Simulation summary

| compound | space group | system | method | remark | result |
|---|---|---|---|---|---|
| W2N | P63/mmc, No. 194 | Vac_N^× defect, 24-atom cell, W-rich growth conditions | PBEsol | - | energy of formation 2.52 eV |
| Ir3Si2 | P-3m1, No. 164 | - | PBEsol | - | DOS within ~0.2 eV of EF 0.201 states/eV per atom; polycrystalline shear modulus in the Voigt-Reuss-Hill approximation 115.2 GPa; Hill-averaged Young's modulus 302.2 GPa; elastic stiffness c11 444.3 GPa; elastic stiffness c12 195.9 GPa; elastic stiffness c13 210.0 GPa |
| YAl3O6(001) surface | C2/c, No. 15 | slab thickness = 10.2 Å | HSE06 | - | VBM depth below vacuum 7.23 eV |
| ErTiGe(001) surface | P4/nmm, No. 129 | slab thickness = 7.6 Å | r2SCAN | - | surface formation energy 0.67 J m-2 |
| IrCoCuAl(110) surface | F-43m, No. 216 | slab thickness = 8.2 Å | optPBE-vdW | doubtful: it includes the strain energy of another functional's geometry | surface formation energy 1.95 J m-2 |
| LaRhNiSnAs(100) surface | P4/nmm, No. 129 | slab thickness = 8.6 Å | PBEsol | - | surface formation energy 1.08 J m-2 |
| ordered In0.375Ga0.625P | Pmm2, No. 25 | Vac_P^× defect (site 4 of 6), vs. pure elements, 32 atoms/cell | PET-OMat-S (machine-learned potential) | - | energy of formation 2.93 eV |
| Sc6Sn2Si(10-10) surface | P-62m, No. 189 | slab thickness = 13.3 Å | HSE06 | - | computed electronic band gap 0.00 eV |
| MoCo2Ni | I-4m2, No. 119 | - | optB86b-vdW | doubtful: it includes the strain energy of another functional's geometry | E_f -0.02 eV/atom |
| Hf5Te4 | I4/m | Ag substituting for Hf (13-fold site), 1 in 15 | PBEsol | - | DOS within ~0.4 eV of EF 0.587 states/eV per atom |
| HfWN(11-20) surface | P3m1, No. 156 | slab thickness = 6.2 Å | MS1 | doubtful: it includes the strain energy of another functional's geometry | surface formation energy 2.41 J m-2 |
| ZrFeNi4 | F-43m, No. 216 | - | LAK | doubtful: it includes the strain energy of another functional's geometry | E_f -0.19 eV/atom |
| Pt6AuGa | P4/mmm | neutral Pt vacancy (next to 4 Au and 8 Pt), 32-atom cell, from the pure elements | PBEsol | - | energy of formation 1.25 eV |
| Sr3CaAg4 | P4/mmm | neutral Sr vacancy (site 1 of 3), 32-atom cell | SCAN+rVV10 | - | DOS within ~0.4 eV of EF 0.670 states/eV per atom |
| VMoPt14 | P4/mmm, No. 123 | Va_Pt^× defect (site 4 of 5), periodic cell with 32 atoms | TASK | - | DOS within ~0.4 eV of EF 0.918 states/eV per atom; DOS spin polarization near EF 19.49 %; total spin magnetic moment of the cell 2.253 μ_B; maximum spin magnetic moment on a single atom 1.823 μ_B |
| UNi2P2(100) surface | I4/mmm, No. 139 | slab thickness = 5.6 Å | PBEsol | doubtful | surface formation energy 2.11 J m-2 |